Computed values

## TmIr2PtB in P4/mmm, No. 123
DFT (PBE) results
shear modulus μ: 79 GPa
tensile modulus: 211 GPa

## MnAsO4 in Cmmm, No. 65
r2SCAN+U results
shear modulus μ: 94 GPa
tensile modulus: 238 GPa